{"formula": "Na2UO3", "sg": "C2/m", "xc": "r²SCAN+U", "mean atomic volume [Å3/atom]": 14.4}
{"formula": "MgTiZn6", "sg": "P4/mmm", "xc": "r2SCAN", "ΔEf [eV per atom]": -0.11}
{"formula": "Y8PtIn2", "sg": "C2/m", "xc": "r2SCAN", "real part of the relative permittivity at 633 nm": -4.4, "imaginary dielectric function ε2(633 nm)": 17}
{"formula": "BaTaV2O8", "sg": "P1", "xc": "r²SCAN+U", "mean atomic volume [Å3/atom]": 16.3}